DFT results

## TS1 of aqueous Al-N oxidation by Br₂ in the AlN cluster model AlCl₂(H₂O)-NH₂, 3 further explicit waters, etchant at 1 mol/L, multistep oxidation; at this point: N-Br forms
B3LYP-D4/C-PCM results
distance between the central Al and the leaving N: 1.885 angstrom
unsigned wavenumber of the imaginary mode: 51 cm⁻¹